First-principles data

With HSE06 ΔSCF, we obtain for an O atom (bonded to 2 In at 2.06 to 2.32 Å and 1 Hf at 2.21 Å; 2.3 Å from the defect's centre; 1.2 Å into the amorphous In2O3 from the interface) at an O vacancy with 2 N in place of 2 O beside it (charge +2; 0.6 Å into the amorphous In2O3 from the interface) in a stack of a-HfO2/a-In2O3 stack (remark: atoms' shifts narrowly missed their lab check; one small model of the interface; includes a wider rearrangement of the stack) an O 1s core-electron binding energy shift (ΔCEBE), zeroed at the interior average of the amorphous In2O3 film without the defect of 0.37 eV.
Calculations on an O atom (in C4H10O2Si; bonded to C and Si; accepting an H bond from O; one of 2 alike) of the adsorbed product of the step O-H* + O-Si(OEt)3* → (O)2Si(OEt)2* + EtOH (earlier: Si(OEt)4 binds at O-H and loses OEt as EtOH) on (0001)-oriented α-Al2O3 with its surface hydroxylated to 15.3 bridging OH per nm² (surface coverage 0.73 nm⁻²) with HSE06 ΔSCF on r2SCAN+rVV10 geometries (remark: not checked against measurements; the product may have lower forms) yield a ΔBE(O 1s) vs. O bonded to C and Si in TEOS(g) of -0.93 eV.
With r2SCAN ΔSCF on r2SCAN+rVV10 geometries, we obtain for an O atom (in C8H20N2OTa; bonded to H and Ta; accepting an H bond from O) of the adsorbed product of the step O-Ta(NtBu)(NEt2)2* + H2O → O-Ta(NtBu)(NEt2)(OH)* + HNEt2 (earlier: Ta(NtBu)(NEt2)3 binds at O-H and loses NEt2 as HNEt2) on (0001)-oriented hexagonal La2O3 with a hydroxylated surface carrying 10.0 OH sites per nm² (surface coverage 0.83 nm⁻²) (remark: not checked against measurements; one of several forms of this termination; the surface is metastable, as it has a lower form; the product may have lower forms; a little less sure, as it converged slowly) an EB(O 1s) − EB(O 1s of O bonded to 2 H in gas-phase H2O) of -4.54 eV and an O 1s core-level shift minus its initial-state part, relative to O bonded to 2 H in gas-phase H2O of -3.20 eV.
Calculations on an O atom (of a hydroxyl; neighbours Ga at 1.87 Å (which has 4 O), Ga at 2.29 Å (5 O); H at 0.969 Å; 0.97 Å from the defect) at interstitial H (charge -1; as a hydroxyl; nearest metals Ga at 2.4 Å, Ga at 2.6 Å, Ga at 2.7 Å, Ga at 2.7 Å and Ga at 2.8 Å) in indium gallium oxide (amorphous, 1 In per 5 Ga) with HSE06 ΔSCF on r2SCAN geometries (remark: a learned potential made the glass; metals trap two of the electrons, and in HSE06 such forms are almost never as stable as charge +1; without the cell's charged background, about 0.2 eV higher per unit of positive charge) yield an O 1s binding energy relative to the average for oxygen in the defect-free film of 1.13 eV.
Calculations on an O atom (neighbours Zn at 1.91 Å (which has 4 O), Zn at 1.94 Å (4 O), In at 2.14 Å (5 O), In at 2.37 Å (4 O); 3.3 Å from the defect) at an O vacancy holding one H (charge -1; as H on metal; the missing O was bonded to 3 In and 1 Zn; nearest metals In at 2.1 Å, Zn at 2.3 Å, In at 2.4 Å, In at 2.4 Å and In at 3.1 Å) in a-In–Ga–Zn–O with cation ratio In:Ga:Zn = 1:3:6 with r2SCAN ΔSCF (remark: not checked against measurements; a learned potential made the glass; it may ionize in a larger cell; metals trap two of the electrons, and in HSE06 such forms are almost never as stable as charge +1; without the cell's charged background, about 0.2 eV higher per unit of positive charge) yield an O 1s binding energy relative to the average for oxygen in the defect-free film of -0.86 eV.
With r2SCAN ΔSCF, we obtain for an O atom (neighbours Zn at 1.89 Å (which has 4 O), Zn at 1.94 Å (3 O), In at 2.05 Å (4 O); 2.42 Å from the defect) at an O vacancy holding one H (charge +1; as H on metal; the missing O was bonded to 2 In and 2 Zn; nearest metals Zn at 1.9 Å, Zn at 1.9 Å, In at 2.1 Å, In at 2.5 Å and Zn at 3.7 Å) in a-In–Ga–Zn–O with cation ratio In:Ga:Zn = 3:1:1 (remark: not checked against measurements; a learned potential made the glass; without the cell's charged background, about 0.2 eV higher per unit of positive charge) an O 1s binding energy relative to the average for oxygen in the defect-free film of -0.28 eV.
With HSE06 ΔSCF, we obtain for an O atom (bonded to 2 Al at 1.73 to 2.11 Å and 1 Hf at 2.00 Å; 3.4 Å from the defect's centre; 0.5 Å into the amorphous Al2O3 from the interface) at interstitial H (charge +1; 1.9 Å into the amorphous Al2O3 from the interface) in a stack of amorphous HfO2 on amorphous Al2O3 (remark: atoms' shifts narrowly missed their lab check; one small model of the interface) an O 1s core-electron binding energy shift (ΔCEBE), zeroed at the interior average of the amorphous Al2O3 film without the defect of 0.31 eV.
Calculations on an O atom (neighbours In at 2.06 Å (which has 4 O), In at 2.21 Å (6 O), In at 2.24 Å (5 O), In at 2.25 Å (6 O); 2.52 Å from the defect) at an O vacancy (charge +2; the missing O was bonded to 3 In and 1 Zn; nearest metals Zn at 2.2 Å, In at 2.4 Å, In at 2.5 Å, In at 2.6 Å and In at 3.0 Å) in a-In–Ga–Zn–O with cation ratio In:Ga:Zn = 5:1:3 with HSE06 ΔSCF on r2SCAN geometries (remark: not checked against measurements; a learned potential made the glass; without the cell's charged background, about 0.2 eV higher per unit of positive charge) yield an O 1s binding energy relative to the average for oxygen in the defect-free film of 0.30 eV.
With r2SCAN ΔSCF, we obtain for an added O atom (bonded to 2 Ti at 2.01 to 2.20 Å and 2 Zr at 2.18 to 2.28 Å; 1.5 Å into the orthorhombic Hf0.5Zr0.5O2 from the electrode's outer plane that the polarization points away from) at interstitial O (1.5 Å into the orthorhombic Hf0.5Zr0.5O2 from the electrode's outer plane that the polarization points away from) in a stack of orthorhombic-phase Hf0.5Zr0.5O2 with TiN(111) top and bottom electrodes and 5.6 O atoms added per nm² (remark: atoms' shifts narrowly missed their lab check; one small model of the interface; the oxide has a head-to-head domain wall; includes a wider rearrangement of the stack; atoms move off their sites; the shift's zero is unsure by a few tenths of an eV) an O 1s CLS referenced to the mean line 3 to 5.5 Å from the electrode in the orthorhombic Hf0.5Zr0.5O2 without the defect of -1.26 eV.
Calculations on an O atom (bonded to Ga and As of the surface; accepting an H bond from O) of reacted H2O2 (split into H2O (on Ga) and O (on As and Ga)) on bare GaAs(110) (coverage 0.74 per nm²) with PBEsol ΔSCF on r2SCAN+rVV10 geometries (remark: not checked against measurements; other products may be lower) yield a ΔBE(O 1s) vs. O bonded to H and O in H2O2(g) of -5.68 eV.
Calculations on an O atom (neighbours Ga at 1.89 Å (which has 4 O), Zn at 1.91 Å (3 O), Ga at 2.03 Å (3 O); 2.69 Å from the defect) at an O vacancy (charge 0; the missing O was bonded to 2 Ga and 1 Zn; nearest metals Ga at 1.5 Å, Ga at 1.7 Å, Zn at 2.6 Å, Zn at 3.2 Å and Ga at 3.6 Å) in amorphous Ga-Zn oxide (Ga:Zn = 2:1) with LAK ΔSCF on r2SCAN geometries (remark: not checked against measurements; a learned potential made the glass) yield an O 1s binding energy relative to the average for oxygen in the defect-free film of 0.26 eV.
With PBEsol ΔSCF on r2SCAN+rVV10 geometries, we obtain for an O atom (in OH; bonded to H, and to Si of the surface) of reacted H2O (split into OH (on Si) and H (on C)) on adsorbate-free 4H-SiC(11-20) surface (surface coverage 0.93 nm⁻²) (remark: not checked against measurements; other products may be lower) an EB(O 1s) − EB(O 1s of O bonded to 2 H in gas-phase H2O) of -3.32 eV.
Calculations on an O atom (neighbours Ga at 1.81 Å (which has 4 O), Zn at 2.01 Å (4 O), Zn at 2.09 Å (4 O), Zn at 2.13 Å (5 O)) in a-In–Ga–Zn–O with cation ratio In:Ga:Zn = 2:1:3 (pristine, quenched model 5) with r2SCAN ΔSCF (remark: not checked against measurements; a learned potential made the glass) yield an O 1s binding energy relative to the average for oxygen in the defect-free film of 0.17 eV.
With PBEsol ΔSCF on r2SCAN geometries, we obtain for Al on Zr's site next to Al on Zr's site in monoclinic ZrO2 (space group P21/c) (charge -2, atom: O with 1 Al at 1.92 Å and 2 Zr at 2.13 to 2.16 Å, 1.9 Å from the defect) (remark: such values missed their lab check) an O 1s BE shift referenced to the same crystallographic site in the pristine host of -0.85 eV and an O 1s core-level binding energy shift relative to the average over O sites in the perfect crystal of -0.63 eV.
Calculations on an O atom (in C2F3O2; bonded to C, and to Ga of the surface; one of 2 alike) of the adsorbed product of the step OH* + CF3COOH → O2CCF3* + H2O on hydroxylated β-Ga2O3(010) (5.8 terminal OH/nm², 5.8 bridging OH/nm²) (surface coverage 0.73 nm⁻²) with r2SCAN ΔSCF on r2SCAN+rVV10 geometries (remark: not checked against measurements; the product may have lower forms) yield an O 1s binding energy minus that of O bonded to C in gaseous CF3COOH of -1.94 eV, an O 1s CLS in the initial-state approximation, relative to O bonded to C in isolated CF3COOH molecules of -0.18 eV and an electronic relaxation part of the oxygen 1s XPS shift, referenced to O attached to C in CF3COOH vapour of -1.76 eV.
With r2SCAN ΔSCF, we obtain for Ba on Hf's site next to interstitial H in monoclinic HfO2 (space group P21/c) (charge -1, atom: O with 2 Hf at 1.94 to 2.05 Å and 1 Ba at 2.38 Å, 2.4 Å from the defect) (remark: such values missed their lab check) an O 1s BE shift referenced to the same crystallographic site in the pristine host of -0.90 eV, an O 1s core-level binding energy shift relative to the average over O sites in the perfect crystal of -1.14 eV, an O 1s initial-state CLS vs. the equivalent site in defect-free bulk of -0.88 eV and a final-state contribution to the O 1s core-level shift relative to the same site in the perfect crystal of -0.02 eV.
With HSE06 ΔSCF on r2SCAN+rVV10 geometries, we obtain for an O atom (bonded to N of the surface) of reacted O3 (split into H2NO (with NH2 from the slab, with no bond to the surface) and O2 (on Si)) on α-cristobalite SiO2(101) surface with 4.9 NH2 groups per nm² (surface coverage 0.61 nm⁻²) (remark: not checked against measurements; one of several forms of this termination; the surface is metastable, as it has a lower form; other products may be lower; less sure, as electrons probably drifted into a level that the hole pulls down) a chemical shift ΔEb of the oxygen 1s binding energy relative to oxygen bonded to oxygen in O3 vapour of -3.75 eV.
Calculations on an added O atom (bonded to 2 Ti at 1.81 to 1.82 Å with an angle of 102°; 1.8 Å into the amorphous Ta2O5 from the electrode's outer plane) at interstitial O (1.8 Å into the amorphous Ta2O5 from the electrode's outer plane) in a stack of TiN(001)/a-Ta2O5/TiN(001) MIM structure with 5.2 added oxygen atoms per nm² with PBEsol ΔSCF on r2SCAN geometries (remark: atoms' shifts narrowly missed their lab check; one small model of the interface; includes a wider rearrangement of the stack; atoms move off their sites; the shift's zero is unsure by a few tenths of an eV) yield a ΔBE(O 1s) vs. the defect-free a-Ta2O5 average at 3–5.5 Å from the metal of -0.93 eV, an initial-state contribution to the O 1s core-level shift relative to the average line 3 to 5.5 Å from the metal in defect-free amorphous Ta2O5 of -0.08 eV and a final-state (screening) contribution to the O 1s binding-energy shift with respect to the mean peak position 3–5.5 Å from the metal in amorphous Ta2O5 without the defect of -0.85 eV.
With PBEsol ΔSCF on r2SCAN+rVV10 geometries, we obtain for an O atom (in OH; bonded to H, and to Ge of the surface) of reacted atomic O (turned into OH (with H from the slab, on Ge)) on Ge(100)-(2×1) with two H atoms per dimer, one at each end (surface coverage 0.78 nm⁻²) (remark: not checked against measurements; other products may be lower) an EB(O 1s) − EB(O 1s of O bonded to 2 H in gas-phase H2O) of -3.94 eV.
Calculations on an O atom (bonded to 1 Zn at 1.93 Å, 2 Ga at 1.99 to 2.10 Å and 1 In at 2.14 Å; 2.4 Å from the defect's centre; 3.9 Å into the amorphous InGaZnO4 from the interface) at an O vacancy (charge 0; 3.9 Å into the amorphous InGaZnO4 from the interface) in a stack of a-Al2O3/a-InGaZnO4 stack with PBEsol ΔSCF on HSE06 geometries (remark: atoms' shifts narrowly missed their lab check; one small model of the interface; includes a wider rearrangement of the stack) yield an EB(O 1s, with defect) − EB(O 1s, same atom without defect) of -0.16 eV, an O 1s core-level shift in the initial-state approximation, with respect to the same atom in the absence of the defect of 0.24 eV and an O 1s ΔBE, final-state part (with defect minus without, same atom) of -0.40 eV.
With HSE06 ΔSCF on r2SCAN geometries, we obtain for the O atom (of those within 4 Å) whose 1s level changes most at an O vacancy holding one H (charge -1; with two electrons trapped on metals) in indium gallium oxide (amorphous, 1 In per 1 Ga) (remark: not checked against measurements; a learned potential made the glass; without the cell's charged background, about 0.2 eV higher per unit of positive charge; some sites may ionize in a larger cell; some sites aren't minima in HSE06; some sites include a lasting rearrangement of the glass; most sites are probably less stable than at charge +1) a mean O 1s binding-energy shift of the 8 sites coordinated by 1 In and 2 Ga, referenced to the mean for O in the defect-free film of -0.40 eV.
Calculations on an O atom (bonded to 1 H at 0.97 Å and 2 Al at 1.83 to 1.90 Å; bonded to the added H; 1.7 Å into the amorphous Al2O3 from the interface) at W on In's site with added H (charge +4; at the interface) in a stack of Al2O3 (amorphous) on In2O3(001) (bixbyite) with r2SCAN ΔSCF on HSE06 geometries (remark: atoms' shifts narrowly missed their lab check; one small model of the interface; includes a wider rearrangement of the stack; includes this model's interface dipole) yield a core-level O 1s binding-energy shift (relative to the mean line inside the bixbyite In2O3 without the defect) of 3.91 eV.
Calculations on an O atom (bonded to 1 H at 0.97 Å, 1 Al at 1.81 Å, 1 Ga at 2.13 Å and 1 Zn at 2.22 Å; bonded to the added H; 0.3 Å into the amorphous InGa3Zn2O8 from the interface) at interstitial H (charge +1; 0.9 Å into the amorphous InGa3Zn2O8 from the interface) in a stack of a-Al2O3/a-InGa3Zn2O8 stack with PBEsol ΔSCF on HSE06 geometries (remark: atoms' shifts narrowly missed their lab check; one small model of the interface) yield an O 1s core-electron binding energy shift (ΔCEBE), zeroed at the interior average of the amorphous InGa3Zn2O8 film without the defect of 1.79 eV, an O 1s binding energy shift due to initial-state effects, relative to the line averaged over the interior of the amorphous InGa3Zn2O8 before the defect is introduced of 0.83 eV and an O 1s final-state shift, referenced to the mean peak position in the interior of the pristine amorphous InGa3Zn2O8 of 0.96 eV.
With HSE06 ΔSCF on r2SCAN geometries, we obtain for the O atom (of those within 4 Å) whose 1s level changes most at an O vacancy holding two H (charge 0) in low-density amorphous InGaZnO4 (5.24 g/cm³) (remark: not checked against measurements; a learned potential made the glass; some sites include a lasting rearrangement of the glass) an average O 1s binding energy shift of 9 sites with respect to the O average in the defect-free film of 0.11 eV, a lowest O 1s core-level shift among 9 sites, relative to the mean O 1s binding energy of the defect-free film of -0.93 eV, a shift in O 1s core-electron binding energy (ΔCEBE) from the O average of the film without defects, maximum of 9 sites of 0.85 eV and a 1σ spread of the O 1s core-level binding-energy shift over 9 sites of 0.52 eV.
Calculations on an O atom (neighbours Ga at 1.84 Å (which has 4 O), Ga at 1.90 Å (5 O), Ga at 1.94 Å (4 O); 1.95 Å from the defect) at an O vacancy with one H 4.0 Å away (charge +1; as H on metal; the missing O was bonded to 3 Ga; the metals nearest to the vacant site are Ga at 1.7 Å, Ga at 2.1 Å, Ga at 2.4 Å, Ga at 3.0 Å and Ga at 3.4 Å) in amorphous Ga-Zn oxide (Ga:Zn = 5:1) with r2SCAN ΔSCF (remark: not checked against measurements; a learned potential made the glass; includes a lasting rearrangement of the glass; without the cell's charged background, about 0.2 eV higher per unit of positive charge) yield an O 1s binding energy relative to the average for oxygen in the defect-free film of 0.25 eV.
With LAK ΔSCF on r2SCAN geometries, we obtain for the O atom (of those within 4 Å) whose 1s level changes most at an O vacancy holding one H (charge +1) in a-In–Ga–Zn–O with cation ratio In:Ga:Zn = 1:1:4 (remark: not checked against measurements; a learned potential made the glass; without the cell's charged background, about 0.2 eV higher per unit of positive charge; some sites include a lasting rearrangement of the glass) an average O 1s binding energy shift of 18 sites with respect to the O average in the defect-free film of 0.29 eV, a lowest O 1s core-level shift among 18 sites, relative to the mean O 1s binding energy of the defect-free film of -0.81 eV, a shift in O 1s core-electron binding energy (ΔCEBE) from the O average of the film without defects, maximum of 18 sites of 0.92 eV, a mean O 1s binding-energy shift of the 4 sites coordinated by 1 Ga and 3 Zn, referenced to the mean for O in the defect-free film of 0.25 eV and a mean O 1s binding-energy shift of the 4 sites coordinated by 2 In and 2 Zn, referenced to the mean for O in the defect-free film of 0.58 eV.
With LAK ΔSCF on r2SCAN geometries, we obtain for an O atom (of a hydroxyl; neighbours Ga at 1.89 Å (which has 5 O), Ga at 1.94 Å (4 O); H at 0.984 Å; 0.98 Å from the defect) at an O vacancy holding two H (charge +2; as one H on metal and a hydroxyl; the missing O was bonded to 3 Ga; nearest metals Ga at 2.0 Å, Ga at 2.1 Å, Ga at 2.3 Å, Ga at 2.8 Å and Ga at 3.1 Å) in indium gallium oxide (amorphous, 1 In per 2 Ga) (remark: a learned potential made the glass; without the cell's charged background, about 0.2 eV higher per unit of positive charge) an O 1s binding energy relative to the average for oxygen in the defect-free film of 1.61 eV.
With PBEsol ΔSCF on HSE06+D3(BJ) geometries, we obtain for an O atom (bonded to 4 Hf at 2.02 to 2.71 Å; 2.3 Å from the defect's centre; 4.8 Å into the amorphous HfO2 from the interface) at an O vacancy (charge 0; 5.2 Å into the amorphous HfO2 from the interface) in a stack of monolayer WS2 capped with amorphous HfO2 (remark: atoms' shifts narrowly missed their lab check; one small model of the interface) an O 1s core-electron binding energy shift (ΔCEBE), zeroed at the interior average of the amorphous HfO2 film without the defect of 0.33 eV, an O 1s binding energy shift due to initial-state effects, relative to the line averaged over the interior of the amorphous HfO2 before the defect is introduced of 0.42 eV and an O 1s final-state shift, referenced to the mean peak position in the interior of the pristine amorphous HfO2 of -0.09 eV.
With LAK ΔSCF on r2SCAN geometries, we obtain for an O atom (neighbours Ga at 1.94 Å (which has 4 O), Zn at 1.98 Å (4 O), Ga at 1.99 Å (6 O); 2.19 Å from the defect) at an O vacancy (charge 0; the missing O was bonded to 3 Ga; nearest metals Ga at 1.6 Å, Ga at 2.5 Å, Zn at 2.6 Å, Ga at 2.6 Å and Ga at 3.3 Å) in a-In–Ga–Zn–O with cation ratio In:Ga:Zn = 1:3:2 (remark: not checked against measurements; a learned potential made the glass) an O 1s binding energy relative to the average for oxygen in the defect-free film of -0.12 eV.
Calculations on an O atom (bonded to 2 Si at 1.64 to 1.66 Å with an angle of 137°; 1.7 Å from the defect's centre; 1.9 Å into the amorphous SiO2 from the interface) at a Si dangling bond (backed by two O and one Si) (charge 0; spin moment 1 μB; 1.4 Å into the amorphous SiO2 from the interface) in a stack of (111)Si/SiO2 structure with HSE06 ΔSCF (remark: atoms' shifts narrowly missed their lab check; one small model of the interface; the mean of any spin-split line) yield an O 1s core-electron binding energy shift (ΔCEBE), zeroed at the interior average of the amorphous SiO2 film without the defect of -0.84 eV.
With PBEsol ΔSCF on r2SCAN+rVV10 geometries, we obtain for an O atom (bonded to C and Hf; one of 2 alike) of intact adsorbed Hf(OtBu)4 on (2×2)-O/Ru(0001) (0.25 ML, hcp hollow) (surface coverage 0.57 nm⁻²) (remark: not checked against measurements; a bond of the surface opens) a core-level O 1s binding-energy shift (relative to O bonded to C and Hf in gaseous Hf(OtBu)4, after adding the adsorbate-free surface's work function) of -0.46 eV.
With LAK ΔSCF on r2SCAN geometries, we obtain for an O atom (of a hydroxyl; neighbours Ga at 2.04 Å (which has 5 O), In at 2.19 Å (6 O), In at 2.27 Å (4 O); H at 0.983 Å; 0.98 Å from the defect) at interstitial H (charge -1; as a hydroxyl; nearest metals Ga at 2.5 Å, Ga at 2.6 Å, Ga at 2.6 Å, In at 2.8 Å and In at 2.8 Å) in a-In–Ga–Zn–O with cation ratio In:Ga:Zn = 3:2:1 (remark: a learned potential made the glass; it may ionize in a larger cell; metals trap two of the electrons, and in HSE06 such forms are almost never as stable as charge +1; includes a lasting rearrangement of the glass; without the cell's charged background, about 0.2 eV higher per unit of positive charge) an O 1s binding energy relative to the average for oxygen in the defect-free film of 1.85 eV.